With a mean-field microkinetic model on rev-vdW-DF2 (worse than guessing on published processes), we obtain for thermal ALD of Ir on Ir(111) from Ir(CH2CHCHCH2)Cp, then O2, then NH3 (doses: 10 Pa for 2 s then 100 Pa for 10 s then 100 Pa for 10 s, with 5 s purges) (remark: this model missed its lab check; the model has no sink for the precursor's carbon, so any that stays limits growth; no growth of Ir, with solid C favoured; that may be false, as this functional puts deposition too far uphill) a net per-cycle Ir growth at 100 °C of 0.00 atoms/nm² and a net per-cycle Ir growth at 200 °C of 0.00 atoms/nm².